{"formula": "previously adsorbate-free (110) face of rutile-structure SnO2 in which 2 fluorine atoms take the place of each of 3.1 oxygen atoms per nm²", "case": "surface area of 1.29 nm² per cell", "xc": "r²SCAN+rVV10", "remark": "sensitive to the slab's thickness", "q_Sn from Bader analysis before modification, averaged over surface Sn that will bond to 1 added F [e]": 2.55, "mean net atomic charge (Bader) after modification, surface Sn with 1 added F neighbours [e]": 2.64, "mean Sn–O back-bond length before modification, for back bonds that stay intact, surface Sn bonded to 1 of the added F [Å]": 2.070, "average backbond length to O after the modification for surface Sn bound to 1 of the added F (intact backbonds only) [Å]": 2.069}
{"formula": "a rearranged form of fluorinated α-Al2O3(1-102), with terminal F and bridging F, after adsorbing 1.6 HF per nm²", "case": "1.22 nm² cell", "xc": "r²SCAN+rVV10", "remark": "a rebuilt layer, which a real surface needn't reach", "q_O from Bader analysis before modification, averaged over surface O that will bond to 1 added H [e]": -1.71, "mean net atomic charge (Bader) after modification, surface O with 1 added H neighbours [e]": -1.48, "mean O–Al back-bond length before modification, for back bonds that stay intact, surface O bonded to 1 of the added H [Å]": 1.739, "average backbond length to Al after the modification for surface O bound to 1 of the added H (intact backbonds only) [Å]": 1.814}
{"formula": "bare TaN(100) in the cubic structure following hydrogen adsorption, 5.2 × 10¹⁴ cm⁻² H added", "case": "surface area of 0.77 nm² per cell", "xc": "r²SCAN+rVV10", "remark": "r2SCAN+rVV10's magnetism here may be an artefact; the slab may be too thin; the starting surface has a lower form", "q_Ta from Bader analysis before modification, averaged over surface Ta that will bond to 1 added H [e]": 1.90, "mean net atomic charge (Bader) after modification, surface Ta with 1 added H neighbours [e]": 2.10, "mean Ta–N back-bond length before modification, for back bonds that stay intact, surface Ta bonded to 1 of the added H [Å]": 2.189, "average backbond length to N after the modification for surface Ta bound to 1 of the added H (intact backbonds only) [Å]": 2.214}
{"formula": "hydroxylated m-ZrO2(001) (7.5 bridging OH/nm²) after adsorption of 1.9 HF/nm²", "case": "surface area of 1.07 nm² per cell", "xc": "r²SCAN+rVV10", "q_O from Bader analysis before modification, averaged over surface O that will bond to 1 added H [e]": -1.25, "mean net atomic charge (Bader) after modification, surface O with 1 added H neighbours [e]": -1.27, "mean O–Zr back-bond length before modification, for back bonds that stay intact, surface O bonded to 1 of the added H [Å]": 1.991, "average backbond length to Zr after the modification for surface O bound to 1 of the added H (intact backbonds only) [Å]": 2.171}
{"formula": "NiSi(010) (Pnma, b < a and b < c) with 14.2 O atoms per nm² adsorbed on the clean surface", "case": "surface area of 1.13 nm² per cell", "xc": "r²SCAN+rVV10", "remark": "a rebuilt layer, which a real surface needn't reach; the starting surface has a lower form", "q_Ni from Bader analysis before modification, averaged over surface Ni that will bond to 1 added O [e]": -0.28, "mean net atomic charge (Bader) after modification, surface Ni with 1 added O neighbours [e]": -0.07, "mean Ni–Si back-bond length before modification, for back bonds that stay intact, surface Ni bonded to 1 of the added O [Å]": 2.309, "average backbond length to Si after the modification for surface Ni bound to 1 of the added O (intact backbonds only) [Å]": 2.235}
{"formula": "initially bare 4H-SiC(11-20), after adsorbing 22.4 O per nm²", "case": "1.07 nm² cell", "xc": "r²SCAN+rVV10", "remark": "a lower structure may exist; a rebuilt layer, which a real surface needn't reach", "q_C from Bader analysis before modification, averaged over surface C that will bond to 2 added O [e]": -2.77, "mean net atomic charge (Bader) after modification, surface C with 2 added O neighbours [e]": 1.60}
{"formula": "clean GaAs(110) surface after uptake of 2.2 O atoms/nm²", "case": "surface area of 1.35 nm² per cell", "xc": "r²SCAN+rVV10", "remark": "a rebuilt layer, which a real surface needn't reach", "Bader charge before modification (mean), lifted surface As bonded to 2 added O [e]": -0.63, "mean q_Bader(As) after modification, lifted surface As bonded to 2 added O atoms [e]": 1.56}
{"formula": "initially bare GaN(10-10), after replacing 2 N by 3 O at 1.0 places per nm²", "case": "surface area of 0.99 nm² per cell", "xc": "r²SCAN+rVV10", "q_Ga from Bader analysis before modification, averaged over surface Ga that will bond to 2 added O [e]": 1.60, "mean net atomic charge (Bader) after modification, surface Ga with 2 added O neighbours [e]": 1.78, "mean Ga–N back-bond length before modification, for back bonds that stay intact, surface Ga bonded to 2 of the added O [Å]": 1.926, "average backbond length to N after the modification for surface Ga bound to 2 of the added O (intact backbonds only) [Å]": 1.959}